r²SCAN run on cubic Co [Fm-3m], Cu-C pair (Cu on Co's site and interstitial C), 108-site supercell, pair separation 1.93 Å, 4 common host neighbors, C coordinated by 5 Co finished: Cu site moment, m(Cu) = 0.02 Bohr magnetons, C site moment, m(C) = 0.14 Bohr magnetons